## ordered TiGa0.5Al1.5 (R-3m, rhombohedral)
PET-MAD-S 1.6 (machine-learned potential) results
remark: without LO-TO splitting
maximum zone-center phonon frequency (no LO-TO splitting): 554 cm-1

## La3TiAl2O9 (P-3m1)
MACE-MPA-0 (machine-learned potential) results
formation energy per atom: -3.4 eV atom⁻¹